Calculated properties

## UAu2 [Cmmm, No. 65], +1% biaxial strain in the (001) plane
PBEsol results
a: 4.855 Å
b-axis lattice constant: 8.392 Å
c: 2.902 Å
density: 17.75 g/cm^3
average nearest-neighbor distance ⟨dNN⟩: 2.832 Å
smallest first-neighbour distance of gold: 2.797 Å